r2SCAN run on AlLiB2 (R3m) finished: cell volume per atom = 11.1 A^3/atom